Computed values

| Formula | Symmetry | Theory | Result |
|---|---|---|---|
| tetragonal EuAgTeF | P4/nmm, #129 | PBEsol | elastic stiffness constant C44 28.02 GPa; maximum local spin moment 6.638 μ_B; ν_VRH 0.320; aggregate compressional wave velocity V_P 3.346 km s⁻¹; S-wave velocity of the polycrystalline material 1.722 km s⁻¹; Debye temperature Θ_D from the average sound velocity 208.0 K |
| C4H12Cl2CuN20 | P4nc | r2SCAN+D3(BJ) | elastic stiffness constant C44 10.42 GPa; maximum local spin moment 0.691 μ_B; ν_VRH 0.285; aggregate compressional wave velocity V_P 4.219 km s⁻¹; S-wave velocity of the polycrystalline material 2.313 km s⁻¹; Debye temperature Θ_D from the average sound velocity 357.2 K |
| hexagonal NaPdSb | P6₃/mmc, #194 | PET-OMat-S (machine-learned potential) | elastic stiffness constant C44 16.87 GPa; ν_VRH 0.339; aggregate compressional wave velocity V_P 3.739 km s⁻¹; S-wave velocity of the polycrystalline material 1.847 km s⁻¹; Debye temperature Θ_D from the average sound velocity 226.1 K |
| trigonal Ba₃FeTa₂O₉ | P3̄m1, #164 | CHGNet 0.3.0 (machine-learned potential) | elastic stiffness constant C44 17.46 GPa; ν_VRH 0.420; aggregate compressional wave velocity V_P 4.591 km s⁻¹; S-wave velocity of the polycrystalline material 1.702 km s⁻¹; Debye temperature Θ_D from the average sound velocity 236.8 K |
| tetragonal Sc₅Ag₄Sn | P4/mmm, #123 | PET-OMat-S (machine-learned potential) | elastic stiffness constant C44 41.18 GPa; ν_VRH 0.374 |
| rhombohedral CdZn₅S₄Te₂ | R3, #146 | Stillinger-Weber (force field) | elastic stiffness constant C44 31.07 GPa; ν_VRH 0.313; aggregate compressional wave velocity V_P 5.237 km s⁻¹; S-wave velocity of the polycrystalline material 2.730 km s⁻¹; Debye temperature Θ_D from the average sound velocity 316.7 K |
| tetragonal Mn₂FeGa | P4/mmm, #123 | MACE-MPA-0 (machine-learned potential) | elastic stiffness constant C44 117.3 GPa; ν_VRH 0.317; aggregate compressional wave velocity V_P 5.197 km s⁻¹; S-wave velocity of the polycrystalline material 2.689 km s⁻¹; Debye temperature Θ_D from the average sound velocity 383.5 K |
| LiPrS2 | R-3m | MACE-MPA-0 (machine-learned potential) | elastic stiffness constant C44 14.52 GPa; ν_VRH 0.290; aggregate compressional wave velocity V_P 4.242 km s⁻¹; S-wave velocity of the polycrystalline material 2.307 km s⁻¹; Debye temperature Θ_D from the average sound velocity 271.1 K |
| TiRuRhTl | F-43m | LDA | elastic stiffness constant C44 86.24 GPa; ν_VRH 0.347; aggregate compressional wave velocity V_P 5.057 km s⁻¹; S-wave velocity of the polycrystalline material 2.450 km s⁻¹; Debye temperature Θ_D from the average sound velocity 329.7 K |
| tetragonal BaLaTi₂O₆ | P4/mmm, #123 | SevenNet-l3i5 (machine-learned potential) | elastic stiffness constant C44 80.67 GPa; ν_VRH 0.284; aggregate compressional wave velocity V_P 6.656 km s⁻¹; S-wave velocity of the polycrystalline material 3.652 km s⁻¹; Debye temperature Θ_D from the average sound velocity 518.8 K |
| tetragonal Cr₂Ir₃Cu | P4/mmm, #123 | SevenNet-0 (machine-learned potential) | elastic stiffness constant C44 92.16 GPa; ν_VRH 0.388; aggregate compressional wave velocity V_P 4.484 km s⁻¹; S-wave velocity of the polycrystalline material 1.921 km s⁻¹; Debye temperature Θ_D from the average sound velocity 272.1 K |
| Ga7P2Bi2Sb3 | R3m | PET-OMat-S (machine-learned potential) | elastic stiffness constant C44 24.05 GPa; ν_VRH 0.259; aggregate compressional wave velocity V_P 3.781 km s⁻¹; S-wave velocity of the polycrystalline material 2.157 km s⁻¹; Debye temperature Θ_D from the average sound velocity 234.2 K |